DFT results

compound & symmetry & functional & result \\
\hline
orthorhombic Ti$_2$NdLiO$_6$ & #26 & r2SCAN & closest Ti–O contact distance 1.82 angstrom; closest Li–O contact distance 2.06 angstrom; closest Nd–O contact distance 2.37 angstrom \\
HgFe2Br6Cl2 & P-3 & r²SCAN+U+rVV10 & energy separation to the next valence band of the same spin 0.01 eV \\
cubic Pt$_6$La$_4$O$_{19}$ & #197 & r2SCAN & average Bader charge of La 2.25 e; average Bader charge of Pt 1.68 e; average Bader charge of O -1.01 e \\
orthorhombic Sc$_4$AsS$_2$ & #63 & r2SCAN & density of states at the Fermi energy 0.54 per eV per atom \\
tetragonal Zn$_3$Au$_2$AgSc$_2$ & #115 & r2SCAN & calculated bandgap 0.00 eV \\
Rb3Na2PuF9 & P-3m1 & r²SCAN+U & number of 2p electrons per fluorine atom in filled states 5.6; centre of gravity of the occupied F 2p states with respect to the top of the valence band -2.32 eV \\
trigonal Ca$_6$N$_3$Br$_2$Cl & #164 & r²SCAN + spin-orbit coupling & magnitude of the valence-band spin splitting 0.00 meV; valence-band spin-splitting coefficient α 0.00 eV Å; energy separation of the spin-split conduction bands 0.00 meV; spin-splitting strength α in the conduction band 0.00 eV Å \\
tetragonal SnIrRhSc & #119 & r2SCAN & modulus of rigidity 92.3 GPa; Young's modulus 238 GPa; Poisson's coefficient ν 0.29; mass density 11.6 g/cm³; bulk modulus B 187 GPa; universal elastic anisotropy index 0.24 \\
triclinic C$_{16}$H$_{24}$CoN$_2$O$_{14}$S$_2$ & #2 & r²SCAN+rVV10 & number of 2p electrons per nitrogen atom in filled states 1.9; centre of gravity of the occupied N 2p states with respect to the top of the valence band -8.99 eV; number of 1s electrons per hydrogen atom in filled states 0.5; centre of gravity of the occupied H 1s states with respect to the top of the valence band -7.39 eV; number of 3d electrons per cobalt atom in filled states 7.2; centre of gravity of the occupied Co 3d states with respect to the top of the valence band -1.67 eV \\
tetragonal Pd$_3$RhSr$_2$Ge$_4$ & #115 & r2SCAN & bare conduction-electron plasma energy E$_p$ 4.61 eV; lowest unscreened intraband plasma energy over electric-field directions 2.91 eV; energy of the lowest-lying plasmon 13.10 eV; plasmonic figure of merit −ε′/ε″ at 633 nm 0.75; solar absorptance of an opaque sample 35 %; luminous transmittance T$_{lum}$ for a 10 nm thin film 39 % \\
cubic CdHgAgY & #216 & r2SCAN & E$_{form}$ -0.39 eV per atom \\
orthorhombic InRaSb & #62 & r²SCAN+rVV10 & closest In–Sb contact distance 2.93 angstrom; closest Ra–Sb contact distance 3.50 angstrom \\